Formula; System; Theory; Remark; Result
a-Ta2O5 with 4.7 OH/nm²; "reaction O-H* + O-AlMe2* → (O)2AlMe* + CH4 (later ligand exchange; following O-H* + AlMe3 → O-AlMe2* + CH4; the grafted Al is bonded to one O and one OH of the surface), 1.27 nm² surface cell"; r²SCAN+rVV10; one patch of a glass that a learned potential made; "H-C distance at the transition state (a bond that the reaction forms) 1.48 Å; O-H distance at the transition state (a bond that the reaction breaks) 1.21 Å; Al-C distance at the transition state (a bond that the reaction breaks) 2.11 Å; lower bound on the transition state's imaginary frequency 1220 cm-1"
otherwise H-covered AlN(0001); "reaction N2H4(g) + C2H5* → N2H3* + C2H6(g) (exchange with a surface group; the molecule's H atom bonds to the surface group's C atom, and the rest of the molecule stays on the surface) at a surface Al atom, H on three top atoms in four, a neighbouring Al bears H, 1.00 nm² cell"; r²SCAN+rVV10; the surface rearranged as it relaxed; "H-C distance at the transition state (a bond that the reaction forms) 1.50 Å; N-H distance at the transition state (a bond that the reaction breaks) 1.19 Å; Al-C distance at the transition state (a bond that the reaction breaks) 2.72 Å; lower bound on the transition state's imaginary frequency 1188 cm-1"
hydroxylated α-Al2O3(0001) with 15.3 bridging OH/nm²; "reaction O-H* + (O)2AlEt* → (O)3Al* + C2H6 (later ligand exchange; following O-H* + AlEt3 → O-AlEt2* + C2H6 and then O-H* + O-AlEt2* → (O)2AlEt* + C2H6; the grafted Al is bonded to two O and one OH of the surface), 1.37 nm² surface cell"; r²SCAN+rVV10; -; "H-C distance at the transition state (a bond that the reaction forms) 1.47 Å; O-H distance at the transition state (a bond that the reaction breaks) 1.22 Å; Al-C distance at the transition state (a bond that the reaction breaks) 2.13 Å; lower bound on the transition state's imaginary frequency 1282 cm-1"
otherwise uncovered (110) surface of AlSb; "reaction AsH3(g) + CH3* → AsH2* + CH4(g) (exchange with a surface group; the molecule's H atom bonds to the surface group's C atom, and the rest of the molecule stays on the surface) at a surface Al atom, with an H-terminated Sb neighbour, 1.61 nm² supercell"; r²SCAN+rVV10; -; "H-C distance at the transition state (a bond that the reaction forms) 1.45 Å; As-H distance at the transition state (a bond that the reaction breaks) 1.83 Å; Al-C distance at the transition state (a bond that the reaction breaks) 2.10 Å; lower bound on the transition state's imaginary frequency 1127 cm-1"
hydroxylated bixbyite Y2O3(111) with 3.1 bridging OH/nm²; reaction O-H* + Y(MeCp)3 → O-Y(MeCp)2* + MeCpH (first ligand exchange), 1.94 nm² surface cell; r²SCAN+rVV10; -; "H-C distance at the transition state (a bond that the reaction forms) 1.36 Å; Y-O distance at the transition state (a bond that the reaction forms) 2.18 Å; O-H distance at the transition state (a bond that the reaction breaks) 1.36 Å; Y-C distance at the transition state (a bond that the reaction breaks, shortest of 5) 2.74 Å; Y-C distance at the transition state (a bond that the reaction breaks, longest of 5) 3.87 Å; lower bound on the transition state's imaginary frequency 1242 cm-1"
α-cristobalite SiO2(101) with a single-silanol density of 4.9 nm⁻²; reaction O-H* + SnMe4 → O-SnMe3* + CH4 (first ligand exchange), 1.63 nm² supercell; r²SCAN+rVV10; -; "H-C distance at the transition state (a bond that the reaction forms) 1.27 Å; Sn-O distance at the transition state (a bond that the reaction forms) 2.77 Å; O-H distance at the transition state (a bond that the reaction breaks) 1.40 Å; Sn-C distance at the transition state (a bond that the reaction breaks) 2.39 Å; lower bound on the transition state's imaginary frequency 709 cm-1"
β2 phase of the otherwise clean GaAs(001)-(2×4) surface; "reaction AsH2C(CH3)3(g) + CH3* → AsHC(CH3)3* + CH4(g) (exchange with a surface group; the molecule's H atom bonds to the surface group's C atom, and the rest of the molecule stays on the surface) at a surface Ga atom at the trench's edge, with an H-terminated As neighbour, 2.55 nm² supercell"; r²SCAN+rVV10; -; "H-C distance at the transition state (a bond that the reaction forms) 1.40 Å; As-H distance at the transition state (a bond that the reaction breaks) 1.89 Å; Ga-C distance at the transition state (a bond that the reaction breaks) 2.18 Å; lower bound on the transition state's imaginary frequency 1155 cm-1"